Calculated properties

the Ti-Rh-Au compound Ti₅Rh₆Au in Immm, orthorhombic was studied in r2SCAN, where its distance between the nearest titanium and rhodium atoms equals 2.57 Å and its distance between the nearest titanium and gold atoms equals 2.80 Å.
cesium sodium thallium bromide (Cs₂NaTl₃Br₆) in C2/m, monoclinic was studied in r²SCAN+rVV10, where its distance between the nearest sodium and bromine atoms equals 3.03 Å, its distance between the nearest thallium and bromine atoms equals 3.21 Å and its distance between the nearest cesium and bromine atoms equals 3.50 Å.
barium iron iridium oxide (Ba₂FeIrO₆) in P3̄m1, trigonal was studied in r²SCAN+U, where its distance between the nearest iron and oxygen atoms equals 1.96 Å, its distance between the nearest iridium and oxygen atoms equals 1.96 Å and its distance between the nearest barium and oxygen atoms equals 2.84 Å.
Within r2SCAN, the La-Fe-Au compound La₄FeAu in C2/c, monoclinic is found to have a distance between the nearest lanthanum and iron atoms of 2.88 Å and a distance between the nearest lanthanum and gold atoms of 3.18 Å.
potassium gallium neptunium oxide (K₂GaNpO₆) in Fm3̄m, cubic was studied in r2SCAN, where its distance between the nearest gallium and oxygen atoms equals 2.01 Å, its distance between the nearest neptunium and oxygen atoms equals 2.02 Å and its distance between the nearest potassium and oxygen atoms equals 2.85 Å.
Within r2SCAN, the Ca-Y-Pt compound Ca₂YPt₂ in P4/mbm, tetragonal is found to have a shortest Pt–Pt distance of 2.75 Å, a distance between the nearest yttrium and platinum atoms of 2.91 Å and a distance between the nearest calcium and platinum atoms of 3.07 Å.
NiHfTe2 in Cmce was studied in r²SCAN+rVV10, where its distance between the nearest nickel and tellurium atoms equals 2.56 Å and its distance between the nearest nickel and hafnium atoms equals 2.64 Å.
Zn(IO₃)₂ in P2₁, monoclinic was studied in r2SCAN, where its distance between the nearest iodine and oxygen atoms equals 1.82 Å and its distance between the nearest zinc and oxygen atoms equals 2.05 Å.
Within r2SCAN, La2Pd6Si3 in P-62m is found to have a distance between the nearest palladium and silicon atoms of 2.44 Å and a distance between the nearest lanthanum and palladium atoms of 3.01 Å.
Within r2SCAN, Sc4C2SeS in P-6m2 is found to have a distance between the nearest scandium and carbon atoms of 2.34 Å, a distance between the nearest scandium and sulfur atoms of 2.67 Å and a distance between the nearest scandium and selenium atoms of 2.75 Å.
praseodymium platinum iodide (Pr₃PtI₃) in I4₁32, cubic was studied in r²SCAN+rVV10, where its distance between the nearest praseodymium and platinum atoms equals 2.90 Å and its distance between the nearest praseodymium and iodine atoms equals 3.29 Å.
the La-Sc-Zr-Pt compound La₂ScZrPt₂ in Ibam, orthorhombic was studied in r2SCAN, where its distance between the nearest zirconium and platinum atoms equals 2.70 Å, its distance between the nearest scandium and platinum atoms equals 2.75 Å and its distance between the nearest lanthanum and platinum atoms equals 2.89 Å.
Within r2SCAN, yttrium aluminum silicide (YAlSi) in I4₁md, tetragonal is found to have a distance between the nearest aluminum and silicon atoms of 2.38 Å and a distance between the nearest yttrium and silicon atoms of 3.13 Å.
Within r²SCAN+rVV10, C₄H₁₆ClN₈NpO₆ in C2/c, monoclinic is found to have a distance between the nearest nitrogen and hydrogen atoms of 1.01 Å, a distance between the nearest carbon and oxygen atoms of 1.27 Å, a distance between the nearest neptunium and oxygen atoms of 1.83 Å and a distance between the nearest hydrogen and chlorine atoms of 2.28 Å.
Within r²SCAN+rVV10, rubidium cadmium zinc sulfide (Rb₂CdZn₂S₄) in C2/m, monoclinic is found to have a distance between the nearest zinc and sulfur atoms of 2.29 Å, a distance between the nearest cadmium and sulfur atoms of 2.65 Å and a distance between the nearest rubidium and sulfur atoms of 3.37 Å.
Within r2SCAN, LiInSiF₆ in P312, trigonal is found to have a distance between the nearest silicon and fluorine atoms of 1.70 Å, a distance between the nearest lithium and fluorine atoms of 2.01 Å and a distance between the nearest indium and fluorine atoms of 2.76 Å.
C16H28Cl2N4NiO8 in P-1 was studied in r²SCAN+rVV10, where its distance between the nearest hydrogen and carbon atoms equals 1.08 Å, its distance between the nearest nitrogen and carbon atoms equals 1.28 Å, its distance between the nearest oxygen and chlorine atoms equals 1.45 Å and its distance between the nearest nitrogen and nickel atoms equals 1.87 Å.
Within r²SCAN+rVV10, lanthanum platinum telluride (La₂Pt₂Te) in I4/mmm, tetragonal is found to have a shortest Pt–Pt distance of 2.84 Å, a distance between the nearest lanthanum and platinum atoms of 2.91 Å and a distance between the nearest lanthanum and tellurium atoms of 3.46 Å.
gold antimonide (Au₇Sb) in C2/m, monoclinic was studied in r2SCAN, where its shortest Au–Au distance equals 2.89 Å and its distance between the nearest gold and antimony atoms equals 2.90 Å.
Li₃Fe₂(PO₄)₂F₂ in P1̄, triclinic was studied in r²SCAN+U, where its distance between the nearest phosphorus and oxygen atoms equals 1.52 Å, its distance between the nearest lithium and fluorine atoms equals 1.89 Å and its distance between the nearest iron and oxygen atoms equals 1.95 Å.
magnesium titanium tantalum nitride (Mg₃TiTa₃N₈) in R3̄m, rhombohedral was studied in r2SCAN, where its distance between the nearest titanium and nitrogen atoms equals 2.06 Å, its distance between the nearest tantalum and nitrogen atoms equals 2.10 Å and its distance between the nearest magnesium and nitrogen atoms equals 2.19 Å.
Within r2SCAN, AlPS₄ in I4̄, tetragonal is found to have a distance between the nearest phosphorus and sulfur atoms of 2.05 Å and a distance between the nearest aluminum and sulfur atoms of 2.27 Å.
Within r2SCAN, La3PdAg2In3 in P-62m is found to have a distance between the nearest palladium and indium atoms of 2.87 Å, a distance between the nearest silver and indium atoms of 3.01 Å and a distance between the nearest lanthanum and palladium atoms of 3.15 Å.
Within r²SCAN+rVV10, rubidium lithium neptunium selenide (RbLiNpSe₃) in P2₁/m, monoclinic is found to have a distance between the nearest lithium and selenium atoms of 2.53 Å, a distance between the nearest neptunium and selenium atoms of 2.74 Å and a distance between the nearest rubidium and selenium atoms of 3.50 Å.